## cluster-model (Si10, H-capped, (111)-like) corner SiF-Si bond under oxidation by H2O2 with HCl in aqueous solution, 3 additional explicit water molecules, 1 M preassociated etchant, stepwise oxidation
ωB97M-V/SMD//B3LYP-D4 results
remark: this method missed its lab check
electronic energy of the reactant complex relative to the separated reactants: -27.1 kJ/mol
electronic energy of the first transition state relative to the separated reactants (Si-O forms and H transfer): 30.2 kJ/mol
electronic energy of the intermediate relative to the separated reactants (adduct): 29.2 kJ/mol
electronic energy of the second transition state relative to the separated reactants (Si-O forms, Si-Si breaks, O-O breaks and H transfer): 47.1 kJ/mol
electronic energy of the product complex relative to the separated reactants: -534.9 kJ/mol

## splitting of GeH(SiH3)(OH)-SiH3 (model cluster for SiGe) at its Ge–Si bond by the OH⁻ anion together with the N(CH3)4⁺ cation in aqueous medium, 1 M pre-complexed etchant, +3 explicit H2O, direct reaction, no adduct formed
ωB97M-V/SMD//B3LYP-D4 results
remark: this method missed its lab check
electronic energy of the reactant complex relative to the separated reactants: -55.5 kJ/mol
electronic energy of the first transition state relative to the separated reactants (Ge-O forms and Ge-Si breaks): 18.1 kJ/mol
electronic energy of the intermediate relative to the separated reactants (with the bond broken and a new group on the center): 6.8 kJ/mol
electronic energy of the second transition state relative to the separated reactants (H transfer): 30.4 kJ/mol
electronic energy of the product complex relative to the separated reactants: -64.7 kJ/mol

## the aqueous cleavage of the Sn-O bond of Sn(OH)-OSnOH (a cluster model of SnO) by HF2⁻, 3 further explicit waters, etchant at 1 mol/L, a path on which the metal first binds the new group
ωB97M-V/SMD//B3LYP-D4 results
remark: this method missed its lab check; includes the metal's uptake of water; the metal may hold too few waters; forms with a further bridge, which can be much lower, were left out
electronic energy of the reactant complex relative to the separated reactants: -148.6 kJ/mol
electronic energy of the first transition state relative to the separated reactants (Sn-F forms and H transfer): -120.3 kJ/mol
electronic energy of the first intermediate relative to the separated reactants (with the bond whole and a new group other than water on the metal): -164.4 kJ/mol
electronic energy of the second transition state relative to the separated reactants (Sn-F forms and Sn-O breaks): -149.2 kJ/mol
electronic energy of the second intermediate relative to the separated reactants (with the bond whole and a new group other than water on the metal): -191.6 kJ/mol
electronic energy of the product complex relative to the separated reactants: -163.9 kJ/mol

## aqueous MoO2(OH)-OMoO2OH + F⁻ reaction (Mo–O cleavage, MoO3 cluster model), 1 extra explicit water, etchant concentration 1 mol dm⁻³, route on which the metal binds the new group first
ωB97M-V/SMD//B3LYP-D4 results
remark: this method missed its lab check; includes the metal's uptake of water; the metal may hold too few waters; with so few waters the separated reactants lie too high, so the etchant seems too reactive; forms with a further bridge, which can be much lower, were left out
electronic energy of the reactant complex relative to the separated reactants: -106.4 kJ/mol
electronic energy of the first transition state relative to the separated reactants (Mo-F forms and H transfer): -98.9 kJ/mol
electronic energy of the intermediate relative to the separated reactants (with the bond whole and a new group other than water on the metal): -146.2 kJ/mol
electronic energy of the second transition state relative to the separated reactants (Mo-O breaks and 2 H transfers): -90.0 kJ/mol
electronic energy of the product complex relative to the separated reactants: -110.6 kJ/mol

## cleavage by aqueous HCl of the Ti–N bond in a TiF3-NH2 cluster modeling the oxidized surface of titanium nitride, 3 additional explicit water molecules, 1 M preassociated etchant, incoming ligand binds to the metal first
ωB97M-V/SMD//B3LYP-D4 results
remark: this method missed its lab check; includes the metal's uptake of water; the metal may hold too few waters
electronic energy of the reactant complex relative to the separated reactants: -178.6 kJ/mol
electronic energy of the first transition state relative to the separated reactants (Ti-Cl forms and H transfer): -121.8 kJ/mol
electronic energy of the intermediate relative to the separated reactants (with the bond whole and a new group other than water on the metal): -179.0 kJ/mol
electronic energy of the second transition state relative to the separated reactants (Ti-N breaks): -107.5 kJ/mol
electronic energy of the product complex relative to the separated reactants: -195.9 kJ/mol

## Si-H oxidation in Si(SiH3)2F-H by H2O2 with F⁻ in water (Si cluster model), 3 additional explicit water molecules, 1 M preassociated etchant, stepwise oxidation
ωB97M-V/SMD//B3LYP-D4 results
remark: this method missed its lab check
electronic energy of the reactant complex relative to the separated reactants: -32.3 kJ/mol
electronic energy of the intermediate relative to the separated reactants (adduct): -34.2 kJ/mol
electronic energy of the second transition state relative to the separated reactants (H-O forms, Si-H breaks, O-O breaks and H transfer): 36.5 kJ/mol
electronic energy of the product complex relative to the separated reactants: -506.5 kJ/mol

## the aqueous oxidation of the In-N bond of InCl2(H2O)-NH2 (a cluster model of InN) by Br2, 3 further explicit waters, etchant at 1 mol/L, multistep oxidation
ωB97M-V/SMD//B3LYP-D4 results
remark: this method missed its lab check; includes the metal's uptake of water; the metal may hold too few waters
electronic energy of the reactant complex relative to the separated reactants: -61.4 kJ/mol
electronic energy of the first intermediate relative to the separated reactants (with the bond whole and no new group other than water on the metal): -83.6 kJ/mol
electronic energy of the second intermediate relative to the separated reactants (with the bond whole and no new group other than water on the metal after the oxidant has split): -100.2 kJ/mol
electronic energy of the third transition state relative to the separated reactants (In-Br forms): -78.0 kJ/mol
electronic energy of the third intermediate relative to the separated reactants (with the bond whole and a new group other than water on the metal after the oxidant has split): -112.1 kJ/mol
electronic energy of the fourth transition state relative to the separated reactants (In-N breaks): -78.9 kJ/mol

## cleavage of the Sn-N bond by aqueous F⁻ in the SnF3-NHSn(OH)3 cluster model of an oxidized Sn nitride surface, 3 additional explicit water molecules, 1 M etchant, pathway in which the metal first binds the incoming group
ωB97M-V/SMD//B3LYP-D4 results
remark: this method missed its lab check; includes the metal's uptake of water; the metal may hold too few waters; forms with a further bridge, which can be much lower, were left out
electronic energy of the reactant complex relative to the separated reactants: -262.8 kJ/mol
electronic energy of the first transition state relative to the separated reactants (Sn-F forms): -229.4 kJ/mol
electronic energy of the intermediate relative to the separated reactants (with the bond whole and a new group other than water on the metal): -307.2 kJ/mol
electronic energy of the second transition state relative to the separated reactants (Sn-O forms and Sn-N breaks): -197.1 kJ/mol
electronic energy of the product complex relative to the separated reactants: -304.6 kJ/mol

## aqueous-phase oxidation of Si(OH)3-SiH2SiH3 (a model cluster for silicon) by HO2⁻ at the Si-Si bond, microsolvated by 3 additional H2O, c(etchant) = 1 mol/L, oxidation in multiple steps
ωB97M-V/SMD//B3LYP-D4 results
remark: this method missed its lab check
electronic energy of the reactant complex relative to the separated reactants: -83.1 kJ/mol
electronic energy of the first transition state relative to the separated reactants (Si-O forms): -56.7 kJ/mol
electronic energy of the intermediate relative to the separated reactants (adduct): -77.1 kJ/mol
electronic energy of the second transition state relative to the separated reactants (Si-O forms, Si-Si breaks, O-O breaks and H transfer): -44.2 kJ/mol
electronic energy of the product complex relative to the separated reactants: -619.7 kJ/mol

## the aqueous cleavage of the Si-Si bond of Si(SiH3)F2-SiH3 (a cluster model of silicon) by water, no further explicit waters, etchant at 1 mol/L, direct path with no adduct
ωB97M-V/SMD//B3LYP-D4 results
remark: this method missed its lab check
electronic energy of the reactant complex relative to the separated reactants: -17.6 kJ/mol
electronic energy of the transition state relative to the separated reactants (Si-O forms, Si-Si breaks and H transfer): 112.9 kJ/mol
electronic energy of the product complex relative to the separated reactants: -128.8 kJ/mol

## aqueous Si–N bond cleavage in Si(OH)3-NHSi(OH)3 (Si3N4 cluster model) by H2O with the assistance of NH3, 3 additional explicit water molecules, 1 M etchant, associative mechanism
ωB97M-V/SMD//B3LYP-D4 results
remark: this method missed its lab check
electronic energy of the reactant complex relative to the separated reactants: -61.8 kJ/mol
electronic energy of the first transition state relative to the separated reactants (Si-O forms and H transfer): -18.6 kJ/mol
electronic energy of the first intermediate relative to the separated reactants (adduct): -48.4 kJ/mol
electronic energy of the second transition state relative to the separated reactants (H transfer): -17.1 kJ/mol
electronic energy of the second intermediate relative to the separated reactants (adduct): -67.9 kJ/mol
electronic energy of the third transition state relative to the separated reactants (Si-N breaks): -60.6 kJ/mol

## the aqueous cleavage of the Ti-N bond of Ti(OH)3-NHTi(OH)3 (a cluster model of the oxidised surface of a nitride of Ti) by HF2⁻, 3 further explicit waters, etchant at 1 mol/L, a path on which the metal first binds the new group
ωB97M-V/SMD//B3LYP-D4 results
remark: this method missed its lab check; includes the metal's uptake of water; the metal may hold too few waters; forms with a further bridge, which can be much lower, were left out
electronic energy of the reactant complex relative to the separated reactants: -121.4 kJ/mol
electronic energy of the first transition state relative to the separated reactants (Ti-F forms): -107.1 kJ/mol
electronic energy of the first intermediate relative to the separated reactants (with the bond whole and a new group other than water on the metal): -145.9 kJ/mol
electronic energy of the second transition state relative to the separated reactants (Ti-F forms): -127.3 kJ/mol
electronic energy of the third transition state relative to the separated reactants (Ti-N breaks): -147.5 kJ/mol

## cleavage of the Si–N bond of the silicon nitride cluster model Si(NH2)3-NH2 by H3PO4 in aqueous solution, no added explicit waters, c(etchant) = 1 mol dm⁻³, via an associative pathway
ωB97M-V/SMD//B3LYP-D4 results
remark: this method missed its lab check
electronic energy of the reactant complex relative to the separated reactants: -93.5 kJ/mol
electronic energy of the first transition state relative to the separated reactants (Si-O forms and H transfer): -74.8 kJ/mol
electronic energy of the intermediate relative to the separated reactants (adduct): -174.1 kJ/mol
electronic energy of the second transition state relative to the separated reactants (Si-N breaks): -115.3 kJ/mol
electronic energy of the product complex relative to the separated reactants: -183.9 kJ/mol

## OH⁻-mediated Si–O bond scission in aqueous SiF3-OSn(OH)3 (a molecular model of tin silicate), 3 additional explicit water molecules, 1 M etchant, associative mechanism
ωB97M-V/SMD//B3LYP-D4 results
remark: this method missed its lab check; includes the metal's uptake of water; the metal may hold too few waters; forms with a further bridge, which can be much lower, were left out
electronic energy of the reactant complex relative to the separated reactants: -194.9 kJ/mol
electronic energy of the first transition state relative to the separated reactants (Si-O forms and H transfer): -172.5 kJ/mol
electronic energy of the first intermediate relative to the separated reactants (adduct): -205.1 kJ/mol
electronic energy of the second transition state relative to the separated reactants (2 H transfers): -164.7 kJ/mol
electronic energy of the second intermediate relative to the separated reactants (adduct): -199.4 kJ/mol
electronic energy of the third transition state relative to the separated reactants (Si-O forms): -175.9 kJ/mol

## acid-hydrolytic breaking of the Si-H bond of Si(SiH3)2F-H by H3O⁺ in water, a cluster representing silicon, 3 additional explicit water molecules, 1 M etchant, associative mechanism
ωB97M-V/SMD//B3LYP-D4 results
remark: this method missed its lab check; probably too high, as the hydronium must stay beside the bond
electronic energy of the reactant complex relative to the separated reactants: -25.9 kJ/mol
electronic energy of the intermediate relative to the separated reactants (adduct): -2.6 kJ/mol
electronic energy of the second transition state relative to the separated reactants (Si-H breaks and 2 H transfers): 59.6 kJ/mol
electronic energy of the product complex relative to the separated reactants: -67.7 kJ/mol

## the aqueous cleavage of the Si-Si bond of SiH2(SiH3)-SiH3 (a cluster model of silicon) by water, 6 further explicit waters, in pure water, direct path with no adduct
ωB97M-V/SMD//B3LYP-D4 results
remark: this method missed its lab check
electronic energy of the reactant complex relative to the separated reactants: -20.0 kJ/mol
electronic energy of the first transition state relative to the separated reactants (Si-O forms, Si-Si breaks and 2 H transfers): 78.9 kJ/mol
electronic energy of the intermediate relative to the separated reactants (with the bond broken and a new group on the center): 72.1 kJ/mol
electronic energy of the second transition state relative to the separated reactants (H transfer): 77.5 kJ/mol
electronic energy of the product complex relative to the separated reactants: -78.8 kJ/mol